Simulation summary

rev-vdW-DF2 run on BaSrPt [P3m1], (11-20)-oriented surface, thickness t = 4.4 Å finished: E_vac − E_CBM = 2.4 eV
DFT (r2SCAN) run on CuGa2AsSe2 [Cmc21], (010)-oriented surface, thickness t = 10.3 Å finished: E_vac − E_CBM = 3.9 eV
DFT (PBEsol) run on Ti4Ni4Ge3Si [Pm], substitutional Fe impurity at the Ni site (site 1 of 4), site fraction 1/8 finished: electronic density of states near the Fermi level (within about 0.4 eV) = 0.642 states/eV per atom, near-E_F spin polarization = -3.19 %, total magnetization of the cell = 0.772 μ_B, maximum site-projected spin moment = 0.659 μ_B
DFT (r2SCAN) run on FeCo5 [R32], substitutional Ni impurity at the Fe site, site fraction 1/4 finished: electronic density of states near the Fermi level (within about 0.4 eV) = 0.864 states/eV per atom, near-E_F spin polarization = -72.75 %, total magnetization of the cell = 43.67 μ_B, maximum site-projected spin moment = 2.835 μ_B